Computed values

Calculations on zirconium replacing neptunium (Zr<sub>Np</sub>) in cubic In3 Np1 (No. 221) (sublattice concentration 1/8) with SevenNet-l3i5 (machine-learned potential) yield a substitution energy of -0.79 eV.

Calculations on a neutral nitrogen vacancy defect (Vac<sub>N</sub>) in hexagonal C1 N1 Ta1 W1 (No. 187) (32 atoms/cell) with LDA yield a mean density of states in a window of roughly ±0.4 eV centred on E<sub>F</sub> of 0.344 states/eV per atom.

With HSE06, we obtain for the tetragonal In3 Te1 (110) surface (No. 123) (d<sub>slab</sub> = 5.6 Å) a mean density of states in a window of roughly ±0.2 eV centred on E<sub>F</sub> of 0.450 states/eV per atom.

Calculations on orthorhombic Ba2 Pd1 Sr1 (No. 71) with PBEsol yield a mean atomic volume of 45.4 Å^3/atom.

With r2SCAN, we obtain for the tetragonal Ir2 Ti3 W1 (101) surface (No. 123) (d<sub>slab</sub> = 8.8 Å) a γ<sub>surf</sub> of 2.97 J m⁻².

With SevenNet-0 (machine-learned potential), we obtain for Mo substituting for Sn in 4H-SnS2 (P63mc) (1 in 8) (remark: doubtful: it includes the strain energy of another functional's geometry) a substitution energy of -0.90 eV.

With r²SCAN+D3(BJ), we obtain for a neutral magnesium-on-calcium antisite (Mg<sub>Ca</sub>) (site 2 of 3) in hexagonal Ca5 Mg1 (No. 187) (24 atoms/cell) a mean density of states in a window of roughly ±0.4 eV centred on E<sub>F</sub> of 1.042 states/eV per atom.

Calculations on monoclinic As1 B2 In2 Sb3 (No. 8) with v2-sregTM yield a mean density of states in a window of roughly ±0.4 eV centred on E<sub>F</sub> of 0.183 states/eV per atom.

With sX-LDA, we obtain for the tetragonal Pb3 S3 Se2 Sn2 (110) surface (No. 107) (d<sub>slab</sub> = 11.8 Å) a calculated electronic band gap of 1.41 eV.

With PBEsol, we obtain for monoclinic Cu2 Ru1 Y8 (No. 12) a bulk modulus K of 60 GPa.

With AM05, we obtain for monoclinic ordered Hf<sub>0.5</sub>Ti<sub>0.5</sub>Si (No. 5) a mean density of states in a window of roughly ±0.4 eV centred on E<sub>F</sub> of 0.397 states/eV per atom.

With r2SCAN, we obtain for hafnium replacing mercury (Hf<sub>Hg</sub>) in wurtz-stannite Cu<sub>2</sub>HgSiS<sub>4</sub> (sublattice concentration 1/4) a substitution energy of -1.43 eV.

With r2SCAN, we obtain for Zr substituting for Y (site 1 of 2) in LaY4In5 (P4/mmm) (1 in 16) a substitution energy of 0.92 eV.

With SCAN, we obtain for indium replacing rhodium (In<sub>Rh</sub>) in tetragonal Rh1 Ti2 (No. 139) (20% In substitution) a mean density of states in a window of roughly ±0.4 eV centred on E<sub>F</sub> of 0.621 states/eV per atom.

With WC, we obtain for orthorhombic Mo1 Ta3 (No. 51) a mean density of states in a window of roughly ±0.2 eV centred on E<sub>F</sub> of 0.930 states/eV per atom.

With MS-B86bl, we obtain for the (101) surface of AuCu8 (I4/mmm) (9.9 Å film) a mean density of states in a window of roughly ±0.2 eV centred on E<sub>F</sub> of 0.332 states/eV per atom.